Simulation summary

Q: What does r2SCAN give for La2Ru3Ge3 in P4/nmm, tetragonal?
A: The net magnetic moment is 0.00 μB/atom.

Task: estimate the r2SCAN result for a (0001)-oriented Ir11Pt2HgSn12Bi2 surface in R-3m, rhombohedral (alt. termination).
Answer: work function 4.19 eV

Q: What does r2SCAN give for the (001) surface of Hf11Au6N6 in Pmmn?
A: The work function is 4.07 eV.

Task: estimate the r2SCAN result for AgGa2O3(OH) in Pmn21.
Answer: net magnetic moment 0.00 μB/atom